Calculations on GaAl4N3As2 in R3m, rhombohedral with MVS yield a D(E) averaged from about 0.2 eV below to about 0.2 eV above EF of 0.123 states/eV per atom.
With WC, we obtain for ScAg5 in P-62m a D(E) averaged from about 0.2 eV below to about 0.2 eV above EF of 0.533 states/eV per atom.
With DFT (PBEsol), we obtain for the niobium silicide NbSi in P2_13, cubic a D(E) averaged from about 0.2 eV below to about 0.2 eV above EF of 0.527 states/eV per atom and a ΔE relative to Cmcm of 106.8 meV per atom.
Calculations on Ag2ZnCd intermetallic in I-4m2, tetragonal with SOGGA11 yield a D(E) averaged from about 0.2 eV below to about 0.2 eV above EF of 0.258 states/eV per atom and an average Fermi velocity of 12.28 10⁵ m/s.
Calculations on HfVCN in P-6m2, hexagonal (using the HfNbCN cell parameters) with mBEEF (remark: doubtful: the average over energy may be far from the value at the Fermi level itself, and can even change the other way) yield a D(E) averaged from about 0.2 eV below to about 0.2 eV above EF of 0.223 states/eV per atom.
Calculations on BaRh3Al2 intermetallic in P6/mmm, hexagonal (using the BaRh3Sn2 cell parameters) with SOGGA (remark: doubtful: the k-mesh, or the interpolation on it, may be too coarse) yield a D(E) averaged from about 0.2 eV below to about 0.2 eV above EF of 0.595 states/eV per atom.
Calculations on W2CoCu intermetallic in Pmm2, orthorhombic (using the W2CoPt cell parameters) with DFT-LDA yield a D(E) averaged from about 0.2 eV below to about 0.2 eV above EF of 0.842 states/eV per atom and an average Fermi velocity of 3.236 10⁵ m/s.
With DFT-LDA, we obtain for D023 Pd3In (uniaxially strained by -1% along [001]) a D(E) averaged from about 0.2 eV below to about 0.2 eV above EF of 0.398 states/eV per atom.